YCoGa [P31m] was studied in r2SCAN meta-GGA, where its lattice constant a equals 6.940 Å and its lattice constant c equals 3.741 Å. Within r2SCAN meta-GGA, In2AsBi [P-4m2] is found to have a lattice constant a of 4.540 Å and a lattice constant c of 6.455 Å. Within r2SCAN meta-GGA, a neutral Ni vacancy (site 3 of 3) in CoPt3Ni2 [C2/m] (36-atom simulation cell) (remark: doubtful) is found to have a net spin moment of the cell of 29.4 μB. Ti3Co5 [Cmmm] was studied in r2SCAN meta-GGA, where its density of states within about 0.4 eV of the Fermi level equals 0.582 states/eV per atom, its spin polarisation near the Fermi level equals 1.45 % and its largest spin moment on one atom equals 1.191 μB. The (110) surface of LiAlTe2 [I-42d] (20.2 Å film) was studied in HSE06 hybrid DFT, where its computed smallest direct gap equals 3.040 eV. Within LDA (VWN), a sheet of InGeTe3 is found to have a computed widest gap near the Fermi level of 0.802 eV and a computed gap between filled and empty levels of 0.802 eV. Within HSE06 hybrid DFT, a (10-10) thin film of ScRuIn (thickness: approx. 11 Å, indexing: ordered cell, substitution: Ge for outermost In) is found to have a computed band gap of 0.00 eV. Neutral antisite Ta on the Mo sublattice (next to 8 Mo) in Ta3Mo5 [Im-3m] (32-atom simulation cell) was studied in HSE06 hybrid DFT, where its density of states within about 0.4 eV of the Fermi level equals 0.506 states/eV per atom. Within HISS, the (110) surface plane of Mg5Rh4In [P4/mmm] (4.4-Å-thick slab) is found to have a computed band gap of 0.00 eV. Within PET-OMAD-S (machine-learned potential), a neutral native Ga interstitial in CaGa2Al [Pnma] (supercell size: 32 atoms, reference: pure elements) is found to have a defect formation energy of 0.54 eV. Within TM, the (100) surface plane of Na2HgSnSe4 [I-4] (13.5-Å-thick slab) is found to have an electron affinity of 4.04 eV. Within PBEsol+D3, the (010) surface plane of RbSnCl3 [Amm2] (19.0-Å-thick slab) (remark: doubtful: it includes the strain energy of another functional's geometry) is found to have a surface energy of 0.13 J/m2. Within HSE06 hybrid DFT, a neutral Hf vacancy in HfSnO4 [I-4m2] (30-atom simulation cell) is found to have a computed widest gap near the Fermi level of 2.252 eV, a computed gap between filled and empty levels of 0.000 eV, a net spin moment of the cell of 4 μB and a largest spin moment on one atom of 0.726 μB. VSn2 [I4/mcm] was studied in DFT (PBEsol), where its density of states within about 0.2 eV of the Fermi level equals 0.750 states/eV per atom. A Hg-on-Au substitution in Mg2PdAu4Zn [P4/mmm] (1 of 16 replaced) was studied in r2SCAN+rVV10+SOC, where its density of states within about 0.4 eV of the Fermi level equals 0.290 states/eV per atom. Within DFT (PBEsol), neutral antisite Hf on the Rh sublattice in Hf4RhAu [P4/mmm] (24-atom simulation cell) is found to have a density of states within about 0.4 eV of the Fermi level of 0.839 states/eV per atom. Within r2SCAN meta-GGA, a neutral Si vacancy (site 1 of 2) in SnSiGe2 [C222] (supercell size: 24 atoms, reference: pure elements) is found to have a defect formation energy of 2.67 eV. Within r2SCAN meta-GGA, a Cd-on-In substitution (4-fold site) in Pd3In7 [Im-3m] (1 of 28 replaced) (remark: doubtful) is found to have a substitution energy of 0.27 eV. Within r2SCAN meta-GGA, an Al-on-Cd substitution (site 2 of 3) in CdZnTe2 [C2] (1 of 9 replaced) is found to have a computed widest gap near the Fermi level of 1.345 eV and a computed gap between filled and empty levels of 0.000 eV. Within DFT (PBEsol), TaRuO4 [I41md] is found to have a density of states within about 0.4 eV of the Fermi level of 0.368 states/eV per atom, a spin polarisation near the Fermi level of -0.78 % and a largest spin moment on one atom of 0.416 μB. Within HISS+SOC, the (100) surface plane of Zr2AuAl2 [P4/mbm] (9.8-Å-thick slab) is found to have a work function of 3.84 eV. Within DFT-LDA, the (11-20) surface plane of hexagonal La2O2S (4.0-Å-thick slab) (remark: doubtful: it includes the strain energy of another functional's geometry) is found to have a surface energy of 1.02 J/m2. In substituting for Sn (site 4 of 5) in AuCu6Sn5 [Pm] (1 in 10) was studied in HSE06 hybrid DFT (remark: doubtful: it includes the strain energy of another functional's geometry), where its substitution energy equals 0.00 eV. S substituting for P (7-fold site) in Sc2Ru12P7 [P-6] (1 in 14) was studied in HSEsol, where its density of states within about 0.4 eV of the Fermi level equals 0.268 states/eV per atom.